Simulation summary

Formula & Case & Method & Remark & Relative energy with respect to the wurtzite phase [meV per formula unit] \\
\hline
Zn/Sn co-doped zinc-blende AlN (12.5% Zn and 12.5% Sn, as fractions of cation sites) & unstressed, disorder represented by a single Al₃₆Zn₆Sn₆N₄₈ quasirandom cell & DFT-PBEsol & not checked against measurements & -2.1 \\
GaN in the NaCl (B1) structure containing 8.33% magnesium and 8.33% germanium on the metal sites & unstressed, disorder represented by a single Ga₄₀Mg₄Ge₄N₄₈ quasirandom cell & DFT (LDA) & the same calculation in r2SCAN+rVV10 missed its lab check & 733.8 \\
rock salt GaN with Zn on 12.5% of the cation sites and Sn on 12.5% of the cation sites & stress-free, one quasi-random Ga36Zn6Sn6N48 cell & r²SCAN+rVV10 & this method missed its lab check & 726.9 \\
rock salt ZnO with Zr on 4.17% of the cation sites and compensating vacancies on 4.17% of the cation sites & stress-free, one quasi-random Zn44Zr2O48 cell & HSE06 on r²SCAN+rVV10 geometries & the same calculation in r2SCAN+rVV10 missed its lab check & 177.0 \\
layered hexagonal AlN alloyed with B and Lu (4.17% and 4.17% of the cation sublattice, respectively), flat layers imposed & unstressed, disorder represented by a single Al₄₄B₂Lu₂N₄₈ quasirandom cell & DFT (LDA) & not checked against measurements & 217.7 \\
layered hexagonal (held flat) AlN with As on 8.33% of the anion sites & stress-free, Al48N44As4 cell & r²SCAN+rVV10 & not checked against measurements & 343.5 \\
ZnS in the flat-layer P6_3/mmc-type hexagonal structure (planarity imposed), 50% of cation sites occupied by Mg & unstressed, disorder represented by a single Zn₂₄Mg₂₄S₄₈ quasirandom cell & r²SCAN+rVV10 & not checked against measurements & 202.6 \\
layered hexagonal AlN alloyed with B and Gd (12.5% and 12.5% of the cation sublattice, respectively), flat layers imposed & unstressed, disorder represented by a single Al₃₆B₆Gd₆N₄₈ quasirandom cell & DFT (LDA) & not checked against measurements & 255.6 \\
layered hexagonal (held flat) BeO & stress-free & HSE06 on r²SCAN+rVV10 geometries & not checked against measurements & 259.4 \\
GaN in the NaCl (B1) structure containing 8.33% beryllium and 8.33% titanium on the metal sites & unstressed, disorder represented by a single Ga₄₀Be₄Ti₄N₄₈ quasirandom cell & r²SCAN+rVV10 & this method missed its lab check & 742.1 \\
flat-held layered hexagonal ZnO containing Se substituents on 2.08% of anion sites & fully relaxed Zn₄₈O₄₇Se supercell & DFT (LDA) & not checked against measurements & 134.3 \\
zinc blende AlN with Be on 4.17% of the cation sites and Zr on 4.17% of the cation sites & stress-free, one quasi-random Al44Be2Zr2N48 cell & HSE06 on r²SCAN+rVV10 geometries & not checked against measurements & 67.3 \\
Se-substituted zinc blende ZnO (4.17% of anion sites) & fully relaxed Zn₄₈O₄₆Se₂ supercell & DFT-PBEsol & not checked against measurements & 15.0 \\
GaN in the flat-layer P6_3/mmc-type hexagonal structure (planarity imposed), 16.7% of cation sites occupied by Cr & unstressed, disorder represented by a single Ga₄₀Cr₈N₄₈ quasirandom cell & DFT (LDA) & not checked against measurements & 347.4 \\
layered hexagonal ZnO alloyed with Li and Al (25% and 25% of the cation sublattice, respectively), flat layers imposed & unstressed, disorder represented by a single Zn₂₄Li₁₂Al₁₂O₄₈ quasirandom cell & DFT-r2SCAN & not checked against measurements & 64.0 \\
NaCl-type ZnO with Al on 12.5% of cation sites, compensated by 6.25% cation-site vacancies & unstressed, disorder represented by a single Zn₃₉Al₆O₄₈ quasirandom cell & DFT-PBEsol & the same calculation in r2SCAN+rVV10 missed its lab check & 127.7 \\
layered hexagonal GaN alloyed with Sr and Hf (8.33% and 8.33% of the cation sublattice, respectively), flat layers imposed & unstressed, disorder represented by a single Ga₄₀Sr₄Hf₄N₄₈ quasirandom cell & r²SCAN+rVV10 & not checked against measurements & 384.0 \\
Cr-substituted GaN in the rocksalt structure (Cr cation-site fraction 8.33%) & unstressed, disorder represented by a single Ga₄₄Cr₄N₄₈ quasirandom cell & DFT-r2SCAN & the same calculation in r2SCAN+rVV10 missed its lab check; an electronic state is unsure & 735.9 \\
In/Y co-doped zinc-blende AlN (8.33% In and 8.33% Y, as fractions of cation sites) & unstressed, disorder represented by a single Al₄₀In₄Y₄N₄₈ quasirandom cell & DFT-r2SCAN & not checked against measurements & 52.9 \\
rock salt AlN with Sr on 4.17% of the cation sites and Si on 4.17% of the cation sites & stress-free, one quasi-random Al44Sr2Si2N48 cell & DFT (LDA) & the same calculation in r2SCAN+rVV10 missed its lab check & 307.2 \\
Li/Al co-doped zinc-blende ZnO (4.17% Li and 4.17% Al, as fractions of cation sites) & unstressed, disorder represented by a single Zn₄₄Li₂Al₂O₄₈ quasirandom cell & DFT-PBEsol & not checked against measurements & 20.5 \\
rock salt Zn0.67Mg0.33O with uncompensated vacancies on 4.17% of the O sites & unstressed, disorder represented by a single Zn₃₂Mg₁₆O₄₆ quasirandom cell & DFT-PBEsol & the same calculation in r2SCAN+rVV10 missed its lab check & 92.2 \\
layered hexagonal GaN alloyed with Li and Ta (12.5% and 12.5% of the cation sublattice, respectively), flat layers imposed & unstressed, disorder represented by a single Ga₃₆Li₆Ta₆N₄₈ quasirandom cell & r²SCAN+rVV10 & not checked against measurements & 196.9 \\
layered hexagonal AlN alloyed with Sr and Sn (12.5% and 12.5% of the cation sublattice, respectively), flat layers imposed & unstressed, disorder represented by a single Al₃₆Sr₆Sn₆N₄₈ quasirandom cell & DFT (LDA) & not checked against measurements & 234.2 \\
Sr/Ge co-doped zinc-blende AlN (25% Sr and 25% Ge, as fractions of cation sites) & unstressed, disorder represented by a single Al₂₄Sr₁₂Ge₁₂N₄₈ quasirandom cell & r²SCAN+rVV10 & not checked against measurements & 127.0 \\
layered hexagonal (held flat) ZnO with Li on 16.7% of the cation sites and Al on 16.7% of the cation sites & stress-free, one quasi-random Zn32Li8Al8O48 cell & DFT (LDA) & not checked against measurements & 67.6 \\
Mg/Sn co-doped zinc-blende GaN (25% Mg and 25% Sn, as fractions of cation sites) & unstressed, disorder represented by a single Ga₂₄Mg₁₂Sn₁₂N₄₈ quasirandom cell & DFT (LDA) & not checked against measurements & 16.0 \\
layered hexagonal AlN alloyed with Ga and La (8.33% and 8.33% of the cation sublattice, respectively), flat layers imposed & unstressed, disorder represented by a single Al₄₀Ga₄La₄N₄₈ quasirandom cell & r²SCAN+rVV10 & not checked against measurements & 302.2 \\
ZnO in the NaCl (B1) structure containing 4.17% lithium and 4.17% boron on the metal sites & unstressed, disorder represented by a single Zn₄₄Li₂B₂O₄₈ quasirandom cell & DFT-PBEsol & the same calculation in r2SCAN+rVV10 missed its lab check & 223.5 \\
rock salt AlN with Li on 12.5% of the cation sites and V on 12.5% of the cation sites & stress-free, one quasi-random Al36Li6V6N48 cell & HSE06 on r²SCAN+rVV10 geometries & the same calculation in r2SCAN+rVV10 missed its lab check; a structure wasn't relaxed in its final electronic state; a structure has almost no gap, so the k-mesh may be too coarse; sensitive to the k-mesh or electronic state & 70.8 \\
AlN in the NaCl (B1) structure containing 12.5% zinc and 4.17% tungsten on the metal sites & unstressed, disorder represented by a single Al₄₀Zn₆W₂N₄₈ quasirandom cell & DFT-PBEsol & the same calculation in r2SCAN+rVV10 missed its lab check & 217.5 \\
zinc blende AlN with Mg on 8.33% of the cation sites and Ge on 8.33% of the cation sites & stress-free, one quasi-random Al40Mg4Ge4N48 cell & DFT-r2SCAN & not checked against measurements & 27.6 \\